DFT-r2SCAN gives VCoPd in C2/m, No. 12 a N(E_F) of 0.53 per eV per atom.